First-principles data

formula; symmetry; system; theory; remark; result
CdZn₂Te₃; P3m1; -; Stillinger-Weber (force field); -; mean atomic volume 30.1 Å3/atom
La₂ZrSn₂; Immm; -; DFT (PBEsol); -; lowest zone-centre optic mode frequency (negative when imaginary) 66.75 cm^-1
LuVPO; Pmma; +2% biaxial strain in the (100) plane; HSE06 hybrid DFT; -; "highest spin moment of any atom 2.177 μ_B; ΔE vs. the undeformed cell 10.38 meV/atom; direction-averaged in-plane stress σ_ip (positive for tension) 4.655 GPa"
YGaO3; P4mm; -; TASK; -; m_e* 0.40 m_0
VSn₃S₄Te₄; P3m1; -; TPSS; doubtful: it includes the strain energy of another functional's geometry; formation energy from the elements -0.26 eV per atom
W2S3Se; Cm; -1.2% biaxial strain in the (100) plane; r2SCAN+rVV10; doubtful; m_e* 0.50 m_0
CdBe₃S₃Se; Amm2; -; PET-MAD-S 1.6 (machine-learned potential); -; "Hill shear modulus 35.73 GPa; isotropic Young's modulus in the Voigt–Reuss–Hill (VRH) scheme 92.83 GPa; Poisson's ratio (Voigt–Reuss–Hill average) 0.299; polycrystalline longitudinal elastic wave velocity v_l 5.824 km/s; transverse elastic wave velocity in the polycrystal 3.117 km/s; Θ_D (elastic) 397.3 K"
ZrSiC2; P3m1; +1% biaxial strain in the (0001) plane; DFT (PBEsol); -; mean atomic volume 13.3 Å3/atom
C₃FN; P2₁/m; at 3 GPa; r2SCAN+D3(BJ); -; m_e* 1.16 m_0
BeCd₂SSe₂; Cm; -; TASK; -; m_e* 0.21 m_0
Ti₃Ge; Pm3̄n; -; DFT-LDA; -; "density of states within about 0.2 eV of the Fermi energy 1.469 states/eV per atom; Hill shear modulus 64.65 GPa; isotropic Young's modulus in the Voigt–Reuss–Hill (VRH) scheme 169.1 GPa; c11 252.9 GPa; c12 93.17 GPa; c44 56.09 GPa"
BeCu₂I₄; I4̄2m; -; DD-PBE0; -; theoretical minimum vertical band gap 3.799 eV
CrPd₃; I4/mmm; -0.8% biaxial strain in the (001) plane; WC; -; "density of states within about 0.2 eV of the Fermi energy 1.304 states/eV per atom; spin polarization around the Fermi energy 54.11 %; highest spin moment of any atom 2.660 μ_B"
Cu₂ZnGeSTe₃; Amm2; at 3 GPa; r2SCAN meta-GGA; -; "a-axis length 8.250 Å; unit cell dimension b 8.136 Å; unit-cell edge length c 11.35 Å; crystallographic density D_x 5.928 g/cm3; average nearest-neighbor distance 2.369 Å; shortest S–neighbor distance in the first coordination shell 2.224 Å"
Nb3VO10; P1; -0.8% biaxial strain in the (001) plane; PET-OMAD-S (machine-learned potential); -; mean atomic volume 11.4 Å3/atom
Mg3SSe2; Immm; -; HSE06 hybrid DFT; -; "theoretical minimum vertical band gap 2.901 eV; median optical transition energy 7.104 eV"
BaRhIrSi₂; I4̄m2; -; DFT (PBEsol); -; mean atomic volume 19.6 Å3/atom
Nb6GaBi; Pm-3; -; r2SCAN meta-GGA; doubtful: the average over energy may be far from the value at the Fermi level itself, and can even change the other way; density of states within about 0.2 eV of the Fermi energy 1.329 states/eV per atom
Hf₆PdGa₂; P6̄2m; -; WC; -; density of states within about 0.2 eV of the Fermi energy 0.936 states/eV per atom
Zr₃TaGe₂; P3̄m1; -; PET-OMat-S (machine-learned potential); -; "c44 37.65 GPa; Poisson's ratio (Voigt–Reuss–Hill average) 0.363; polycrystalline longitudinal elastic wave velocity v_l 4.499 km/s; transverse elastic wave velocity in the polycrystal 2.086 km/s; Θ_D (elastic) 262.2 K"
Cu2CoSn; F-43m; -; SCAN; -; "density of states within about 0.2 eV of the Fermi energy 0.670 states/eV per atom; mean Fermi velocity ⟨v_F⟩ 4.816 10⁵ m/s"
HfTi₃O₈; Cm; -2% biaxial strain in the (100) plane; r2SCAN meta-GGA; -; "ΔE vs. the undeformed cell 9.121 meV/atom; direction-averaged in-plane stress σ_ip (positive for tension) -5.859 GPa"
TaNb₃Mo₃Al; R3; -1.5% biaxial strain in the (11-20) plane; r2SCAN meta-GGA; -; mean atomic volume 16.5 Å3/atom
La₂PdCuO₆; R3̄; +1% biaxial strain in the (0001) plane; MACE-MPA-0 (machine-learned potential); -; mean atomic volume 12.6 Å3/atom
C10H4Cl5NO2S; P-1; -; HSE06+D3(BJ); doubtful; orientationally averaged effective hole mass (harmonic average) 3.358 m_0
Ba₂HfSe₄; P2₁/m; +1.12% shear strain between [100] and [010]; HSE06 hybrid DFT; doubtful; orientationally averaged effective hole mass (harmonic average) 1.368 m_0
Zr₂Cu₂GeSiSb₂; P4̄m2; -; HSE06 hybrid DFT; -; "density of states within about 0.2 eV of the Fermi energy 0.131 states/eV per atom; Hill shear modulus 60.22 GPa; isotropic Young's modulus in the Voigt–Reuss–Hill (VRH) scheme 152.4 GPa; c11 199.2 GPa; c12 77.60 GPa; c13 78.07 GPa"
La3CuZn2CdSi2; Amm2; -; BEEF-vdW; doubtful: it includes the strain energy of another functional's geometry; formation energy from the elements -0.47 eV per atom
RbK₅P₂; P3m1; -; PET-OMat-S (machine-learned potential); -; formation energy from the elements -0.21 eV per atom
HfAuGa; P-62m; -; MACE-MPA-0 (machine-learned potential); -; compression modulus 139 GPa
CaBi₂ZrO₆; R3; -; MACE-MPA-0+D3(BJ) (machine-learned potential); -; "c44 36.76 GPa; Poisson's ratio (Voigt–Reuss–Hill average) 0.339; polycrystalline longitudinal elastic wave velocity v_l 4.493 km/s; transverse elastic wave velocity in the polycrystal 2.217 km/s; Θ_D (elastic) 298.9 K"
CrRu₂MgZn; Pmmn; -; DFT (PBEsol); -; mean atomic volume 13.8 Å3/atom